Calculated properties

According to HSE06 on r2SCAN geometries, an O atom (bonded to 1 In and 2 Ga at 1.80 to 2.18 Å) in a-InGaO (In:Ga = 1:5) (quenched, defect-free, sample ID 8) (remark: such values missed their lab check; a learned potential made the glass; the sign means little, as η is near 1) has an electric quadrupole coupling constant C_Q of the O-17 nucleus of 4.09 MHz.
According to BEEF-vdW on rev-vdW-DF2 geometries, an ordered monolayer of the carboxylic acid C13H23F3O2 (R-COOH → RCOO* + ½ H2, R = 12,12,12-trifluorododecyl) on bare Ni(111) surface (4.81 molecules/nm², 1 per cell) (remark: not checked against measurements; uncertain by about 0.2 μB) has a change in the ferromagnetic slab's spin magnetic moment on monolayer formation of 0.2 μB per molecule.
At the HSEsol level, the (Ta$_{\mathrm{Hf}}$ + Y$_{\mathrm{Hf}}$) complex in baddeleyite-type HfO$_2$ (ground-state structure at each charge state q) (remark: not checked against measurements) shows a lowest principal elastic dipole moment at charge 0 (positive sign: defect expands the lattice) of 1.7 eV, a middle principal value of the elastic dipole tensor P$_{ij}$ at q = 0 (positive = expands the crystal) of 3.5 eV and an elastic dipole tensor, max. principal value (q = 0, > 0 for expansion) of 7.0 eV.
At the RPBE//rev-vdW-DF2 level, O adsorbed as a single atom on Ru(0001) carrying 1.9 CH3C(NCH3)2 fragments/nm² (1.59 nm² cell, Me-amd: N,N'-dimethylacetamidinate) (remark: the same calculation in rev-vdW-DF2 missed its lab check on clean surfaces) shows a formation energy relative to H$_2$O(g) and H$_2$(g) of -0.16 eV.
At the PBEsol on HSE06 geometries level, Cr on Si's site in 3C-SiC in F-43m (3C polytype, charge +1, spin 1/2, about D2d symmetry, nucleus: C with 4 Si at 1.88 to 1.89 Å, 3.62 Å from the atom with the most spin, mean of 8 alike) shows an isotropic ¹³C hyperfine coupling constant of 0.67 MHz, a dipolar ¹³C hyperfine coupling constant T (A∥ = a$_{iso}$ + 2T) of 0.46 MHz and a Voronoi spin population of the atom of 0.000 electrons.
At the r²SCAN level, an O atom (bonded to 1 In and 2 Ga; 3.56 Å from the defect) at an O vacancy (charge 0; the missing O was bonded to 1 In and 2 Ga; nearest metals Ga at 1.2 Å, In at 2.2 Å, Ga at 2.6 Å, Ga at 2.8 Å and Ga at 3.5 Å) in a-InGaO (In:Ga = 1:2) (remark: such values missed their lab check; a learned potential made the glass; the sign means little, as η is near 1) shows an electric quadrupole coupling constant C_Q of the O-17 nucleus of 2.22 MHz and a η$_Q$ of 0.99.
According to HISS, Cu$_{\mathrm{Ti}}$ in anatase TiO$_2$ in I4$_1$/amd (μ$_{tot}$(q = -1) = 2 μB, μ$_{tot}$(q = -2) = 1 μB) (remark: this method missed its lab check) has a (1-/2-) double acceptor level above the valence band of 1.91 eV and a (1-/2-) double acceptor level below the conduction band of 2.56 eV.
At the PBE0-D3(BJ) on r2SCAN+rVV10 geometries level, the reaction Si-O + HBr → Si-Br + H-O of one molecule with one Si-O bond in F-doped silicon oxide (SiOF) with 7 at.% F (amorphous Si$_{36}$F$_8$O$_{68}$ model) (on average for 3 bonds taken as representative) (remark: the same calculation in r2SCAN+rVV10 missed its lab check on reaction energies; the glass is a bond-switching model; at some sites the attacked bond doesn't fully break) shows an overall reaction energy from the free gas molecule and guest-free glass to the product (negative if downhill) of 1.15 eV.
At the HSE06 ΔSCF on r2SCAN geometries level, an O atom (neighbours Zn at 1.85 Å (which has 3 O), Ga at 1.85 Å (4 O), Zn at 2.00 Å (4 O), Zn at 2.40 Å (4 O); 3.93 Å from the defect) at an O vacancy (charge +2; the missing O was bonded to 1 In and 3 Zn; nearest metals Zn at 2.2 Å, In at 2.3 Å, Zn at 2.3 Å, Zn at 2.9 Å and Zn at 3.7 Å) in amorphous oxide with a metal composition of In:Ga:Zn = 5:1:6 (remark: not checked against measurements; a learned potential made the glass; includes a lasting rearrangement of the glass; without the cell's charged background, about 0.2 eV higher per unit of positive charge) shows an O 1s binding energy relative to the average for oxygen in the defect-free film of 0.90 eV.
At the RPBE-D3//r2SCAN+rVV10 level, MoCl5 adsorbed on a free monolayer of WS2 (coverage 0.72 per nm², intact) (remark: not checked against measurements; the gap nearly closes, so it's sensitive to the cell and method) shows an energy of adsorption, negative when adsorption is favorable of -0.60 eV.
According to HSE06 on r2SCAN geometries, an O atom (bonded to 4 In; 3.95 Å from the defect) at interstitial H (charge -1; as a hydroxyl; nearest metals In at 2.6 Å, In at 2.6 Å, In at 2.7 Å, Zn at 2.9 Å and In at 2.9 Å) in a-InZnO (In:Zn = 5:1) (remark: such values missed their lab check; a learned potential made the glass; it may ionize in a larger cell; metals trap two of the electrons, and in HSE06 such forms are almost never as stable as charge +1; includes a lasting rearrangement of the glass) has an electric quadrupole coupling constant C_Q of the O-17 nucleus of 1.07 MHz.
According to LAK on r2SCAN geometries, a Ga atom (bonded to 5 O; 2.45 Å from the defect) at interstitial H (charge +1; as a hydroxyl; nearest metals Ga at 2.4 Å, Ga at 2.4 Å, Ga at 2.5 Å, Ga at 2.5 Å and Ga at 2.6 Å) in Ga$_2$O$_3$ in the amorphous state (remark: such values missed their lab check; a learned potential made the glass; the sign means little, as η is near 1) has a gallium-71 quadrupolar coupling C_Q of 29.1 MHz.
According to r2SCAN-D4/SMD//B3LYP-D4, the aqueous WO$_2$(OH)-OWO$_2$OH + HF$_2$⁻ reaction (W–O cleavage, WO$_3$ cluster model) (3 additional explicit waters, etchant concentration 1 mol/L, via initial coordination of the entering group to the metal) (remark: this method missed its lab check; includes the metal's uptake of water; the metal may hold too few waters; forms with a further bridge, which can be much lower, were left out) has a Gibbs free energy of the reactant complex relative to the separated reactants at 25 °C of -60.4 kJ mol⁻¹, a Gibbs free energy of the first intermediate (bond intact, new non-water ligand on the metal) relative to the separated reactants at 25 °C of -86.4 kJ mol⁻¹, a ΔG(TS2, W–F formation + H transfer) vs. separated reactants at 25 °C of -67.4 kJ mol⁻¹, a Gibbs energy of the 2nd intermediate with respect to the infinitely separated reactants at 25 °C (bond retained, new group other than water coordinated to the metal) of -113.9 kJ mol⁻¹ and a free energy at 25 °C of the third activated complex (cleavage of the W-O bond) with the separated reactants taken as zero of -61.3 kJ mol⁻¹.
According to rev-vdW-DF2//r2SCAN+rVV10, the reaction O-H* + Ni(iPr-amd)2 → O-Ni(iPr-amd)* + HiPr-amd (first ligand exchange; iPr-amd = N,N'-diisopropylacetamidinato) on hydroxylated α-Al$_2$O$_3$(0001) surface (15.3 bridging OH nm⁻²) (surface supercell of 1.37 nm²) (remark: not checked against measurements) has a reactant adsorption energy (negative if bound) of -1.82 eV, an energy change on going from the separated reactants to the separated products of 0.06 eV, a reaction energy ΔE, separated reactants → separated products, at the most favorable site found of -0.27 eV, a ΔE$_{rxn}$ from the separated reactants to the adsorbed products, prior to desorption of -1.03 eV and a desorption energy of the volatile product of 1.09 eV.
According to LAK on r2SCAN geometries, an O atom (bonded to 2 In and 2 Zn; 3.27 Å from the defect) at an O vacancy (charge +2; the missing O was bonded to 1 In and 3 Zn; nearest metals Zn at 2.2 Å, In at 2.2 Å, Zn at 2.3 Å, Zn at 2.3 Å and In at 2.8 Å) in amorphous oxide with a metal composition of In:Ga:Zn = 5:1:3 (remark: such values missed their lab check; a learned potential made the glass) has an electric quadrupole coupling constant C_Q of the O-17 nucleus of -2.30 MHz.
At the PBEsol (partly with r2SCAN force constants) + T-matrix and Boltzmann transport level, Ba on Zn's site in wurtzite ZnO in P63mc (neutral, 1e20 defects/cm³) (remark: the same calculation in r2SCAN missed its lab check; the longest shear waves are probably too slow) shows a defect contribution to the mean phonon scattering rate at 0.5 THz of 0.15 ns⁻¹ and a defect contribution to the mean phonon scattering rate at 1 THz of 5.6 ns⁻¹.
According to r2SCAN molecular dynamics, the recoil ejection of O from the surface of initially clean TiN(100) with 22.4 O atoms added per nm² (0.71 nm² slab at 0 K, outermost O with 2 bonds to substrate Ti, launched at 9.905 eV along the outward normal, single run) has a strongest attractive force pulling the oxygen atom back towards the surface of 6.57 eV/Å, an outward normal displacement of O at peak force of 0.71 Å, a polar emission angle as the O comes clear of the surface of 4 °, a kinetic energy of the outgoing oxygen atom transverse to the surface normal as it comes free of 0.00 eV, a kinetic energy of the substrate when O clears the surface of 0.49 eV and a Δr$_{max}$ of the slab atoms as the ejected O comes clear of 0.31 Å.
According to RPBE//rev-vdW-DF2, the formation of Ni(CH$_2$CHCH$_2$)* and cyclo[CCHCHCHCH]* from Ni(cyclo[CCHCHCHCH])(CH$_2$CHCH$_2$)* on the Ni$_2$Al$_3$(10$\bar{1}$1) surface terminated by Al atoms (remark: an adsorbate's ring lies on the surface, and has nearly left its metal) has a barrier height from the adsorbed reactant to the transition state of 0.34 eV.
According to HSE06 ΔSCF, an Al atom (bonded to 4 O at 1.75 to 1.82 Å; 1.3 Å from the defect's centre; 0.1 Å into the amorphous InGaZnO4 from the interface) at an O vacancy with added 2 Cl (charge 0; 0.9 Å into the amorphous InGaZnO4 from the interface) in a stack of amorphous InGaZnO$_4$ with an amorphous Al$_2$O$_3$ overlayer (remark: atoms' shifts narrowly missed their lab check; one small model of the interface; includes a wider rearrangement of the stack; the frozen core made Al's shifts 12% off in test molecules; the band offset between the layers probably has the wrong sign) has an Al 2p chemical shift from the average binding energy in the bulk-like region of the amorphous Al$_2$O$_3$ in the absence of the defect of -0.08 eV.
At the r2SCAN+rVV10//rev-vdW-DF2 level, the surface reaction N$_2$H$_4$(ads) → 2 NH$_2$(ads) on Ir(111) with 1.9 preadsorbed Cp ligands per nm² (A = 1.61 nm²) (remark: not checked against measurements; the layer rearranges into a lower form than its reference; the layer has a lower arrangement that the search missed) shows a reaction energy with each species adsorbed separately of -1.04 eV.
At the RPBE//rev-vdW-DF2 level, the reaction ScCp3* → Sc(cyclo[CCHCHCHCH])Cp2* + H* on Al/Sc-terminated Al3Sc(111) precovered with 3.4 C2H5 per nm² (2.03 nm² cell) (remark: the layer rearranges into a higher form than its reference, and a lower one may exist; the surface itself rearranges; the reactant is unbound in this method, so this means little) shows a barrier height from the adsorbed reactant to the transition state of 1.32 eV.
At the r2SCAN+rVV10//rev-vdW-DF2 level, a layer of adsorbed C$_2$H$_5$ on the Al/Cu-terminated (001) facet of η2-CuAl (lattice axes ordered b < c < a) (A = 1.23 nm²) (remark: not checked against measurements) shows an adsorbate formation energy averaged over the layer, 6.5 nm⁻², with chemical potentials set by CH$_4$(g) and H$_2$(g) of 1.17 eV and an adsorbate formation energy averaged over the layer, 8.1 nm⁻², with chemical potentials set by CH$_4$(g) and H$_2$(g) of 1.38 eV.
According to ωB97X-D3(BJ), the gas-phase ligand-exchange reaction Hf(CH$_3$)$_3$I + Al(CH$_3$)$_3$ → Hf(CH$_3$)$_4$ + Al(CH$_3$)$_2$I has a ΔS of reaction at 1 bar and 298 K of 2.0 J/(mol K) and a reaction zero-point energy change ΔE$_{ZPE}$ of -2.1 kJ mol⁻¹.
According to HSE, a near-interface Si dangling bond backed by three C, Al$_2$O$_3$ on 4H-SiC(0001) (0.8 Å into the 4H-SiC from interface 1, the Si face, (0001), of 4H-SiC against Al2O3, total charge 0, reaction: Si• + NH3 → Si-NH2 + H) (remark: one path at one site in one model; an end point may not be fully relaxed; the path dips below its start; not checked against measurements) has an initial-state energy on the reaction path, measured from the bare neutral dangling bond and isolated NH$_3$ of 0.40 eV.
At the HISS level, a regular Si–O bond near the interface of orthorhombic-phase Hf$_{0.5}$Zr$_{0.5}$O$_2$(100) on amorphous SiO$_2$ (0.6 Å into the amorphous SiO2 from interface 1, total charge 0, reaction: Si-O + HCl → Si-Cl + H-O) (remark: one path at one site in one model; not checked against measurements) shows an E$_a$,fwd of 3.12 eV, a back-reaction barrier, E$_b$,rev of 2.17 eV and an energy of reaction (final minus initial state) of 0.95 eV.
At the HSE06 on r2SCAN geometries level, an O atom (bonded to 1 In and 3 Zn at 1.98 to 2.17 Å) in amorphous In-Zn oxide (In:Zn = 1:5) (defect-free, quenched sample 3) (remark: such values missed their lab check; a learned potential made the glass) shows an electric quadrupole coupling constant C_Q of the O-17 nucleus of 1.40 MHz.
According to ωB97M-V//ωB97X-D3(BJ), the gas-phase dissociation V(NtBu)F3⁻ → VF3 + NtBu⁻ (remark: not checked against measurements) has a dissociation energy at 0 K of 5.29 eV.
At the GGA-PBEsol level, a single W adatom on Rh(111) under 1.5% of biaxial tension (remark: not checked against measurements) shows a ΔE$_{hop}$, easy direction of 0.471 eV.
According to rev-vdW-DF2//r2SCAN+rVV10, the removal of one surface atom as InCl(g) on InP(110) surface carrying 10.9 adsorbed chlorine atoms per nm², with no adsorbates beforehand (cell area 1.47 nm²) (remark: not checked against measurements; a rebuilt layer, which a real surface needn't reach; an upper bound) has a lowest removal energy found among the sites, with any ligands supplied by the surface of 1.65 eV.
At the r2SCAN with a full core hole level, an O atom (neighbours Ga at 1.83 Å (which has 4 O), Ga at 1.95 Å (5 O), Zn at 2.14 Å (4 O), Zn at 2.37 Å (5 O); 2.97 Å from the defect) at an O vacancy (charge +2; the missing O was bonded to 2 Ga and 1 Zn; nearest metals Zn at 2.8 Å, Ga at 2.9 Å, Ga at 3.0 Å, Zn at 3.0 Å and Ga at 3.3 Å) in a-GaZnO (Ga:Zn = 1:2) (broadening width 1 eV, energies corrected to reproduce the experimental peak in ZnO) (remark: such values missed their lab check; a learned potential made the glass; includes a lasting rearrangement of the glass) shows an oxygen K-edge photoabsorption onset (defined by σ reaching 0.25 Mb) of 532.35 eV, a centre of gravity of the oxygen K-edge X-ray absorption spectrum over 528–548 eV of 538.49 eV, a photon energy of the 1st of 3 absorption maxima at the oxygen K edge of 534.7 eV, an O K-edge absorption peak energy (2nd of 3 peaks) of 541.8 eV and an O K-edge XANES peak position (peak 3 of 3) of 544.0 eV.
According to ωB97M-V//ωB97X-D3(BJ), the reactant complex of the gas-phase protolysis Al(CH3CH(CH3)O)(CH3)2 + PH3 → Al(CH3CH(CH3)O)(CH3)(PH2) + CH4 (singlet) (remark: not checked against measurements) has an enthalpy at 298 K with respect to the infinitely separated reactants of -32.7 kJ mol⁻¹.
According to r2SCAN ΔSCF on r2SCAN+rVV10 geometries, an F atom (in C2F3; bonded to C; F-C 1.31 Å) of reacted hexafluorobutadiene (split into C2F3 (on N and Si), C2F2 (on N and Si) and F (on Si)) on β-Si$_3$N$_4$ (0001) surface without adsorbates (coverage = 0.67/nm2) (remark: its lab check passed, but had no case like this; the surface is metastable, as it has a lower form; other products may be lower; less sure, as electrons probably drifted into a level that the hole pulls down) has a F 1s binding energy (referenced to the vacuum level of the adsorbate-free surface, calibrated to one measured line) of 693.57 eV.